DFT results

r2SCAN+U gives CrP2O7 in P-1 a computed energy gap of 0.28 eV.
r2SCAN meta-GGA predicts that Zr7CN8 in C2/m has a computed energy gap of 0.26 eV.
HSE06 hybrid DFT gives Ga2MgSiAs4 in P-42m, #111 a computed energy gap of 1.12 eV.
r2SCAN+rVV10 gives Ru3MgSb3 in P-4, #81 a computed energy gap of 0.00 eV.
HSE06 hybrid DFT predicts that Sb2B3N3Te3 in P321 has a computed energy gap of 0.94 eV.
HSE06 hybrid DFT predicts that MgCN2 in R-3m has a computed energy gap of 5.05 eV.
HSE06 hybrid DFT predicts that LaTlO3 in Pnma, #62 has a computed energy gap of 1.97 eV.
r2SCAN meta-GGA gives Ta2Ti3N4 in P-3m1, #164 a computed energy gap of 0.00 eV.
r2SCAN+rVV10 predicts that Bi in I-43d (no spin) has a computed energy gap of 0.00 eV. Experimentally, Bi (phase not stated) has a band gap of 0.8 eV (monolayer, planar honeycomb bonded to SiC(0001), topologically nontrivial gap).
r2SCAN meta-GGA gives WBa2PN5 in Pnma, #62 a computed energy gap of 2.86 eV.
r2SCAN meta-GGA predicts that CuTiTaO5 in P21/c has a computed energy gap of 1.20 eV.
r2SCAN meta-GGA gives MgRu5 in C2/m a computed energy gap of 0.00 eV.
r2SCAN+rVV10 predicts that Ni3PdSb3 in Pbcm has a computed energy gap of 0.00 eV.
r2SCAN+U predicts that Fe2Cu20O13 in C2, #5 has a computed energy gap of 1.00 eV.
r2SCAN+U predicts that Fe2SiO8P in Pmma, #51 has a computed energy gap of 0.00 eV.
r2SCAN meta-GGA gives ordered Zr0.5Ti0.5CrGe in I4mm, #107 a computed energy gap of 0.00 eV.
r2SCAN meta-GGA gives HfGaN in P3m1, #156 a computed energy gap of 0.00 eV.
r2SCAN meta-GGA predicts that Fe17CoMg6O31N in P1, #1 has a computed energy gap of 0.37 eV.
HSE06 hybrid DFT gives AgSbS2 in R-3m a computed energy gap of 0.62 eV. Experiment gives AgSbS2 (phase not stated) a band gap of 1.73 eV.
HSE06 hybrid DFT predicts that Si3PCl in Pca21 has a computed energy gap of 2.41 eV.
vdW-DF3-opt2 predicts that Al2MgSbAsSe4 in P3m1, #156 has a computed energy gap of 0.00 eV.
r2SCANh gives LiBe2AlO4 in R-3m a computed energy gap of 9.05 eV.
r2SCAN meta-GGA gives CaBa4Ge in P21/m, #11 a computed energy gap of 0.00 eV.
r2SCAN+U gives Cr2GaNaO4 in P3m1, #156 a computed energy gap of 0.00 eV.
r2SCAN meta-GGA gives RhV4 in C2/m, #12 a computed energy gap of 0.00 eV.
HSE06 hybrid DFT predicts that Ga2Th3S2 in Immm, #71 has a computed energy gap of 0.00 eV.
r2SCAN meta-GGA gives Co8Mn3Si5 in Pm-3m, #221 a computed energy gap of 0.00 eV.
HSE06 hybrid DFT predicts that LiMnAs in P4/nmm has a computed energy gap of 1.37 eV.
r2SCAN meta-GGA predicts that Nb3InO6 in P4/mmm, #123 has a computed energy gap of 0.00 eV.
r2SCAN meta-GGA predicts that Zn2HfGeO6 in Pna21 has a computed energy gap of 3.04 eV.
HSE06 hybrid DFT gives SmK3Sb2 in Ia-3, #206 (remark: 4f levels left out) a computed energy gap of 1.98 eV.
HSE06 hybrid DFT gives ordered RuSe0.5S1.5 in R-3, #148 a computed energy gap of 1.38 eV.